Compound, Symmetry, Method, Result
Sc₄MgO, C2/c, r2SCAN, ρλ product along the least favorable axis 41.3 ×10⁻¹⁶ Ω m²; spin polarisation of the current -13 %
Y₃Fe₂Si₃, Cmcm, r2SCAN, ρλ product along the least favorable axis 164 ×10⁻¹⁶ Ω m²
Ti₉In₂Ga, P4/mmm, r2SCAN, ρλ product along the least favorable axis 24.1 ×10⁻¹⁶ Ω m²; spin polarisation of the current 13 %
Ta₂RuSi₂, P4/mbm, r2SCAN, ρλ product along the least favorable axis 90.2 ×10⁻¹⁶ Ω m²
LiY₃Tl₄, R3̄m, r2SCAN, ρλ product along the least favorable axis 20.8 ×10⁻¹⁶ Ω m²
HfZr₂NiAg₂Al₃, Amm2, r2SCAN, ρλ product along the least favorable axis 54.7 ×10⁻¹⁶ Ω m²
Ba2Sn6Bi, P-3m1, r2SCAN, ρλ product along the least favorable axis 33.8 ×10⁻¹⁶ Ω m²
YCu₆Ge₂, P4/mmm, r2SCAN, ρλ product along the least favorable axis 12.0 ×10⁻¹⁶ Ω m²
TiCuIn, P6₃/mmc, r2SCAN, ρλ product along the least favorable axis 27.5 ×10⁻¹⁶ Ω m²
Pd₆AgZn, C2/m, r2SCAN, ρλ product along the least favorable axis 17.3 ×10⁻¹⁶ Ω m²
NbCr₂P, Cmcm, r2SCAN, ρλ product along the least favorable axis 33.1 ×10⁻¹⁶ Ω m²
ordered Ni₃Ge₀.₈Si₀.₂, P4/mmm, r2SCAN, ρλ product along the least favorable axis 42.5 ×10⁻¹⁶ Ω m²; spin polarisation of the current 2 %